Formula & Method & Remark & Nearest Ru neighbor distance at the minimum-energy binding site [angstrom] & Height h at the preferred adsorption site, above the top atom of the clean surface [angstrom] & Bader charge at the preferred adsorption site [e] & Adatom local spin magnetic moment, magnitude, by Hirshfeld analysis at the energetically most favorable site [Bohr magnetons] \\
\hline
single Ru adatom on Cu_1ML/Ru(0001) (pseudomorphic) & r2SCAN+rVV10 & the adatom is metastable, as it's lower once it enters or rearranges the surface; it's partly embedded in the top layer; the added element's arrangement is assumed & 2.28 & 0.15 & -0.07 & 0.00 \\